Calculated properties

- rhombohedral yttrium oxyfluoride, As(O): r²SCAN unpaired electrons (charge +7) 0.0, unpaired electrons (charge +5) 0.0, unpaired electrons (charge +3) 0.0, unpaired electrons (charge +1) 0.0, unpaired electrons (charge 0) 1, unpaired electrons (charge -1) 0.0
- indium gallium oxide (amorphous, 2 In per 1 Ga), O atom (bonded to 1 In and 2 Ga; 3.12 Å from the defect) at an O vacancy (charge 0; the missing O was bonded to 4 In; nearest metals In at 1.8 Å, In at 2.1 Å, In at 2.3 Å, In at 2.7 Å and Ga at 3.7 Å): r²SCAN (remark: not checked against measurements; a learned potential made the glass; with the core hole its sign may differ) initial-state O 1s binding-energy shift (relative to its element's mean in the defect-free film) 0.43 eV, initial-state O 1s binding-energy shift (relative to the same atom without the defect) -0.09 eV
- oxygen vacancy near the a-SiO₂/β-Ga₂O₃(2̄01) interface, 5.1 Å into the amorphous SiO2 from interface 1, total charge 0, reaction: Si-Si + a free H atom → Si• + H-Si, or a bridge of H: r2SCAN + harmonic transition-state theory (remark: one path at one site in one model; only H's modes are counted; no tunnelling; not checked against measurements) kinetic isotope effect on the reverse rate, hydrogen over deuterium (at 125 °C) 4.3, kinetic isotope effect on the reverse rate, hydrogen over deuterium (at 400 °C) 2.3
- perovskite CaTiO₃/CaHfO₃ (111) superlattice, (m, n) = (3, 1) cation layers, stress σ = 0, space group P21/c: GGA-PBEsol (remark: not checked against measurements) lowest zone-center optical phonon (40-atom cell, no LO-TO splitting) 85 cm-1, highest zone-center optical phonon (40-atom cell, no LO-TO splitting) 810 cm-1
- amorphous Ta₂N with one added V atom, largest interstitial voids as initial sites, relaxed, arithmetic mean over sites: r²SCAN (remark: a learned potential made the glass) Bader charge of V (at the easiest hop's saddle) 0.81 e, Bader volume of V (at the easiest hop's saddle) 11.2 Å³, magnetic moment of V (at the easiest hop's saddle) 0.3 μB, distance from V to its nearest atom (at the easiest hop's saddle) 1.94 Å
- a C vacancy near the interface of SiO2 on 4H-SiC(1-100), 2.1 Å into the 4H-SiC from interface 2, at a site bonded to 4 Si: HSE (remark: one site in one model; shallow levels aren't counted; the defect moves or rebonds away from this site) stable charge with the Fermi level at the VBM of 4H-SiC 2 e, stable charge with the Fermi level at the CBM of 4H-SiC -2 e
- Au [Fm-3m], dissolved La: r²SCAN (remark: this method missed its lab check on differences between solutes) equilibrium activation energy of diffusion by vacancies, from its most stable site 0.41 eV
- copper (Cu) [Fm3̄m], Co_Cu-H_i pair, 1.63 Å pair in a 108-site cell, 3 host atoms common to both first shells, H–Cu coordination number 3: r²SCAN (remark: the functionals find different magnetic states; a lower filling of the d orbitals may be missing) magnetic moment of Co 1.77 μB, magnetic moment of H 0.00 μB
- hydroxylated hexagonal La2O3(0001), with 10.0 OH per nm², band of the antisymmetric La-O stretch of O bonded to three La and Mo (mixed with the bend of OH bonded to three La; skeletal bend at Mo bonded to Cl and four O; one mode per cell) at the reacting site after the step O-H* + MoO2Cl2 → O-MoO2Cl* + HCl, 1.2 nm² cell: r2SCAN+rVV10 (remark: not checked against measurements; one of several forms of this termination; the product may have lower forms; less sure, as it couples to atoms that were held) infrared intensity (per cell, field normal to the surface) 0.0 km/mol
- bilayer of GaSe-type Ga2SeTe (Te-Ga-Ga-Se from the bottom) on SnSe2 sliding from AbC AccA to AbC BaaB stacking, atomic planes listed from the bottom, A/B/C for anions, layers strained to share one in-plane unit cell: DFT-LDA (remark: not checked against measurements; rough, as the gap is nearly or fully closed; the LDA lacks long-range dispersion) interlayer binding energy (in AbC AccA stacking) 12.92 meV/Å²
- monoclinic P21/c Hf₀.₇₅Zr₀.₂₅O₂ with 12.5% cation-site Sc doping and 3.12% of O sites vacant for charge compensation, zero stress, one Hf₂₁Zr₇Sc₄O₆₂ special quasirandom structure (SQS): r²SCAN (remark: not checked against measurements) shortest edge of the pseudocubic cell 5.142 Å, middle edge of the pseudocubic cell 5.172 Å, longest edge of the pseudocubic cell 5.299 Å
- anatase TiO₂ with 4 Ti replaced by Sb and 1 Ti vacancy per 16 f.u., lowest-energy config. found, stress σ = 0, s.g. P1, ideal anatase axes a ≤ b: GGA-PBEsol (remark: the same calculation in PBEsol on the r2SCAN+rVV10 structure missed its lab check) optical permittivity along a 5.64, optical permittivity along b 5.58, optical permittivity along c 5.43
- amorphous In-Ga-Zn-O (In:Ga:Zn = 3:2:1), O atom (neighbours Ga at 1.90 Å (which has 5 O), Zn at 1.99 Å (5 O), In at 2.10 Å (6 O); 2.47 Å from the defect) at an O vacancy (charge 0; the missing O was bonded to 1 In and 2 Ga; nearest metals Ga at 1.5 Å, Ga at 1.7 Å, In at 2.7 Å, Ga at 3.3 Å and Zn at 3.6 Å): LAK on r2SCAN geometries (remark: such values missed their lab check; a learned potential made the glass) quadrupole coupling C_Q of ¹⁷O 5.13 MHz, field-gradient asymmetry η 0.07
- monoclinic ZrO2 [P21/c], Cl on O's site next to interstitial H, charge -1, spin 1/2, on the O site with 3 Zr at a mean 2.09 Å, about C1 symmetry: DD-PBE0 on HSE06 geometries net spin on all the Cl atoms 0.02 electrons, net spin on all the H atoms 0.01 electrons, net spin on all the O atoms 0.26 electrons, net spin on all the Zr atoms 0.71 electrons
- 2×1-reconstructed clean Ge(001), reaction SnH4(g) → SnH3* + H* (dissociative adsorption) at the two atoms of one dimer (bare Ge and bare Ge), surface cell area 2.56 nm²: rev-vdW-DF2//r2SCAN+rVV10 (remark: not checked against measurements) adsorption energy before reaction (negative if bound) -0.41 eV, reaction energy (from the separated reactants to the product) -1.54 eV
- bare In₀.₅Ga₀.₅As (110) substrate, Cl atom (bonded to Cl, and to Ga of the surface) of intact adsorbed Cl2, areal coverage of 0.69 per square nanometer: PBEsol ΔSCF on r2SCAN+rVV10 geometries (remark: its lab check passed, but had no case like this; the alloy is an ordered stand-in; at best metastable, as a reacted form is lower; less sure, as electrons probably drifted into a level that the hole pulls down) core-level Cl 2p3/2 binding energy (from the vacuum level of the adsorbate-free surface, calibrated to one measured line) 203.74 eV
- amorphous In-Zn oxide (In:Zn = 1:3), In atom (bonded to 6 O; 3.99 Å from the defect) at an O vacancy holding one H (charge +1; as H on metal; the missing O was bonded to 3 In and 1 Zn; nearest metals In at 2.0 Å, In at 2.3 Å, Zn at 2.6 Å, In at 2.7 Å and In at 3.6 Å): r²SCAN (remark: not checked against measurements; a learned potential made the glass; without the cell's charged background, about 0.2 eV higher per unit of positive charge; with the core hole its sign may differ) initial-state In 1s binding-energy shift (relative to its element's mean in the defect-free film) -0.46 eV, initial-state In 1s binding-energy shift (relative to the same atom without the defect) 0.11 eV
- near-interface O vacancy in GeO₂/Ge(001), layer: amorphous GeO₂, distance from interface 1: 4.8 Å, bonded atoms: 2 Ge: TASK (remark: one site in one model; one charge is only metastable; not converged with the cell's size; the same calculation in HSE06 missed its lab check) transition level above valence band of Ge (+2/+1) -1.70 eV
- ZnEt2 adsorbed on AlN(0001), with three F for every four top Al atoms, intact molecule, surface coverage 1.00 nm^-2: HSE06-D3//r2SCAN+rVV10 (remark: not checked against measurements; the slab has an unscreened polarization field; at best metastable, as a reacted form is lower in r2SCAN+rVV10; a bond of the surface opens) adsorption energy (negative if bound) -2.65 eV
- α-Al2O3 [R-3c], C on Al's site next to Ga on Al's site, charge +3, C1 symmetry, local vibrational mode: the 2nd highest of 3: r²SCAN (remark: its lab check passed, but had no case like this) harmonic wavenumber 1381 cm-1, harmonic wavenumber (¹³C in place of ¹²C at the defect's C) 1341 cm-1
- amorphous In-Ga-Zn-O (In:Ga:Zn = 10:1:1), O atom (neighbours Zn at 1.92 Å (which has 4 O), In at 2.06 Å (5 O), In at 2.14 Å (6 O)), lower-energy rearrangement of defect-free quenched sample 3, with a broadening of 1 eV, photon energies calibrated to the peak measured for ZnO: r2SCAN with a full core hole (remark: such values missed their lab check; a learned potential made the glass) onset of the O K-edge absorption (where the cross-section reaches 0.25 Mb) 531.68 eV, centroid of the O K-edge absorption (over 528 to 548 eV) 538.49 eV, peak energy of the O K-edge absorption (1st of 4 peaks) 533.6 eV, peak energy of the O K-edge absorption (2nd of 4 peaks) 536.5 eV, peak energy of the O K-edge absorption (3rd of 4 peaks) 538.2 eV, peak energy of the O K-edge absorption (4th of 4 peaks) 545.3 eV
- adsorbate-free IrO₂(110), etch step *OH + *OH → *O + H2O(g) (H2O forming from OH and a neighbouring OH; once the site has reacted with 2 HBr), surface unit cell of 1.20 nm²: r2SCAN+rVV10 (remark: not checked against measurements; a better way to the gas may need less; a structure isn't fully relaxed; the initial surface may have a lower form) overall barrier (largest rise from any state to a later one, desorption included) 3.79 eV
- HfSiO4 [I41/amd], Ti on Hf's site, charge -1, spin 1/2, about D2d symmetry, nucleus: Si with 4 O at 1.61 to 1.63 Å, 2.97 Å from the atom with the most spin, mean of 2 alike: HSE (remark: the isotropic part lacks core polarization) principal ²⁹Si hyperfine value (smallest in size) -0.01 MHz, principal ²⁹Si hyperfine value (middle in size) -0.14 MHz, principal ²⁹Si hyperfine value (largest in size) -1.69 MHz
- IM2 along the aqueous-phase pathway for Si–N bond breaking by the HF₂⁻ anion in the Si(OH)₃-NHSiH₃ cluster model of silicon nitride, 1 further explicit water, etchant at 1 mol/L, associative path; at this point: adduct: ωB97M-V/SMD//B3LYP-D4 Si-N Wiberg bond order (bond to the leaving group) 0.39, intrinsic atomic orbital charge on the central Si 1.90 e, intrinsic atomic orbital charge on the leaving N -0.96 e, Si-F Wiberg bond order (new bond) 0.51